Mg-doped Cu Σ5 (210)[001] symmetric tilt grain boundary (fcc), on the Cu site under the strongest compression, 1 solute/0.86 nm² by r2SCAN (remark: this method missed its lab check) -> energy change on moving the solute from a substitutional site in bulk Cu to the segregation site 0.04 eV
a-InGaZnO (In:Ga:Zn = 1:1:2), O atom (bonded to 1 Ga and 2 Zn; 3.51 Å from the defect) at interstitial H (charge -1; as a hydroxyl; nearest metals Ga at 2.4 Å, In at 2.6 Å, Zn at 2.9 Å, Ga at 3.1 Å and Ga at 3.3 Å) by r2SCAN (remark: not checked against measurements; a learned potential made the glass; metals trap two of the electrons, and in HSE06 such forms are almost never as stable as charge +1; includes a lasting rearrangement of the glass; without the cell's charged background, about 0.2 eV higher per unit of positive charge; with the core hole its sign may differ) -> O 1s binding energy shift in the initial-state approximation, relative to the O mean in the pristine film 0.16 eV, initial-state O 1s core-level binding energy shift relative to the same atom in the defect-free structure 0.24 eV
P at the Σ3 (111)[1-10] symmetric tilt grain boundary in bcc Mo, substituting for Mo 1.9 Å from the boundary plane, one solute atom per 0.69 nm² by r2SCAN (remark: this method missed its lab check) -> energy change on moving the solute from a substitutional site in bulk Mo to the segregation site -0.81 eV
amorphous Ga-Zn oxide (Ga:Zn = 1:1), O atom (neighbours Ga at 1.87 Å (which has 4 O), Ga at 1.89 Å (3 O), Zn at 1.94 Å (4 O); 3.09 Å from the defect) at an O vacancy (charge +1; the missing O was bonded to 2 Ga and 1 Zn; nearest metals Ga at 1.8 Å, Zn at 2.5 Å, Ga at 2.7 Å, Zn at 3.6 Å and Ga at 3.7 Å) by r2SCAN (remark: not checked against measurements; a learned potential made the glass; this form is never the stable one in HSE06) -> contact hyperfine parameter for O-17 -74.2 MHz, principal ¹⁷O hyperfine coupling constant of smallest magnitude -65.0 MHz, intermediate-magnitude principal component of the oxygen-17 hyperfine interaction -65.2 MHz, largest-magnitude ¹⁷O A-tensor principal component -92.5 MHz
the reaction CHNH2* → CNH2* + H* on Si/Ti-terminated Ti5Si3(0001) by harmonic transition-state theory on optB88-vdW//rev-vdW-DF2 (remark: the same calculation in rev-vdW-DF2 missed its lab check on barriers; the program warned about an electronic state) -> log₁₀ of the forward rate constant kf (s⁻¹) at 200 °C 6.0, log₁₀ of the forward rate constant kf (s⁻¹) at 300 °C 7.2, log₁₀ of the forward rate constant kf (s⁻¹) at 400 °C 8.2, log₁₀(k_−1/s⁻¹), reverse step, per site with θ = 1 for each reacting adsorbate, T = 300 °C -1.6
reaction Ru(EtCp)2(g) + CH3OH(g) → Ru(s) + 2 EtCpH(g) + HCHO(g), EtCpH: 1-ethylcyclopentadiene by CCSD(T) with measured sublimation enthalpies -> 298 K reaction enthalpy 1.57 eV
a-InGaZnO (In:Ga:Zn = 1:3:6), O atom (bonded to 1 In, 1 Ga and 1 Zn; 1.53 Å from the defect) at an O vacancy (charge +2; the missing O was bonded to 1 In and 3 Zn; nearest metals Zn at 2.2 Å, In at 2.4 Å, Zn at 2.8 Å, Ga at 3.0 Å and Zn at 3.0 Å) by LAK on r²SCAN geometries (remark: such values missed their lab check; a learned potential made the glass) -> ¹⁷O C_Q 4.26 MHz
TaI₅ adsorbed on the (101̄2) facet of TaSi₂ with Si as the terminating layer by rev-vdW-DF2 (remark: this method missed its lab check; some starts fell apart, so it may be short-lived) -> energy of adsorption (negative = exothermic) -2.84 eV, reaction energy of formation from solid tantalum, gaseous HI and gaseous H₂ -6.21 eV
a-InGaZnO (In:Ga:Zn = 1:4:1), In atom (bonded to 4 O at 2.07 to 2.16 Å), pristine structure from quench run 2 by r2SCAN (remark: such values missed their lab check, which had only other elements; a learned potential made the glass) -> quadrupole coupling constant C_Q of ¹¹⁵In 200 MHz, asymmetry parameter η of the electric field gradient tensor 0.62
H interstitial located at the Sigma 5 (210)[001] symmetric tilt boundary in L12-ordered Al₃Sc, one impurity atom per 1.12 nm² by PBEsol (remark: not checked against measurements) -> segregation energy at the most stable site, relative to an interstitial site in bulk Al₃Sc (negative = favourable) -0.46 eV
LaF3(0001), ligand transfer F* + HCl → Cl* + HF, which hands Cl to a top La atom (originally bonded to 9 F), 1.33 nm² cell by rev-vdW-DF2//r²SCAN+rVV10 (remark: not checked against measurements) -> pre-reaction adsorption energy, negative for a bound state -0.48 eV, ΔE (separated reactants → separated products) -0.11 eV, energy change from the separated reactants to the products as adsorbed, desorption not included -0.57 eV, reaction energy of the product desorption step 0.47 eV
Hf₀.₅Zr₀.₅O₂ in the tetragonal P42/nmc structure with Ba replacing 3.12% of the cations, charge-balanced by vacancies on 1.56% of the O sites, εxx = εyy = +1% referred to the polar phase's (001) plane, this phase's own lowest-energy orientation, one SQS realization, Zr₁₆Hf₁₅BaO₆₃ by HSE06 on r²SCAN+rVV10 geometries (remark: not checked against measurements; the tetragonal cell is distorted, and is tetragonal only on average) -> calculated band gap Eg (counting any defect levels) 5.72 eV